Computed values

When InGaAl2N4 (space group P3m1) is calculated with PBE, the reciprocal of the direction-averaged inverse hole effective mass is 0.646 m₀.

We ran PBE+D3(BJ) on ReSTe (space group R3m, No. 160) (6 GPa) and found that its volume change is -7.507 %.

We ran PBE+D3(BJ) on a freestanding sheet of Bi$_{2}$Sb$_{2}$SeTe$_{5}$ (+3% uniaxial strain along the shortest lattice vector) and found that its strain energy per atom is 4.789 meV per atom and its uniaxial stress (tension positive) is 1.619 N/m.

In experiments on HgS (alpha, P3121), the density is 8.1 g/cm³ (298 K). When wurtzite HgS (space group P63mc) is calculated with r2SCAN, the lattice constant a is 4.201 Å, the unit cell dimension c is 6.855 Å, the crystal density is 7.374 g cm⁻³ and the mean distance to the closest neighbouring atom is 2.569 Å.

We ran HSE06@PBE on Ge$_{2}$SnMgO$_{4}$ (space group P4mm, No. 99) (6 GPa) and found that its calculated E$_{gap}$ is 2.07 eV.

When Ga$_{2}$Al$_{7}$P$_{3}$As$_{6}$ (space group Cm, No. 8) (uniaxial [100] strain of -3%) is calculated with GFN1-xTB (tight binding), the strain energy per atom is 5.349 meV per atom and the tension-positive uniaxial stress is -2.579 GPa.

In the lab, Pt (Fm-3m) at ambient pressure shows a melting point of 2045 K (triple point). We ran r2SCAN on Pt (space group Fm-3m) (at 15 GPa) and found that its DOS within ~0.2 eV of E$_{F}$ is 1.639 states/eV per atom, its average electron speed at the Fermi level is 4.577 10⁵ m/s and its melting point is 2263 K.

We ran PBE+D3(BJ) on Ga$_{4}$TeSe$_{3}$ (space group P3m1, No. 156) (biaxial ε$_{∥}$ = -2%, (0001) plane) and found that its strain energy per atom is 6.974 meV per atom and its average in-plane stress (tensile positive) is -2.237 GPa.